Computed values

MoS2 in the monolayer limit, one impact of a neutral 25 eV Ne atom, incident along the normal, aimed at a point 0.1 Å from the highest Mo atom, on a line that passes 1.77 Å from S at the top and 1.80 Å from S at the top, slab at 0 K; r²SCAN molecular dynamics (remark: not checked against measurements; one trajectory, not a mean); kinetic energy of the reflected Ne: 8.14 eV; share of its energy that the reflected Ne keeps: 32.6 %; exit angle of the reflected Ne (from the normal): 2 degrees; scattering angle of the reflected Ne (from its incident direction): 178 degrees
bare Cu(111), one impact of a neutral 25 eV Ne atom, incident along the normal, on a line that passes 0.71 Å from Cu at the top and 1.90 Å from Cu at the top, slab at 0 K; r²SCAN molecular dynamics (remark: the pseudopotentials make the closest collision's repulsion too low; one trajectory, not a mean); kinetic energy of the reflected Ne: 9.41 eV; share of its energy that the reflected Ne keeps: 37.6 %; exit angle of the reflected Ne (from the normal): 34 degrees; scattering angle of the reflected Ne (from its incident direction): 146 degrees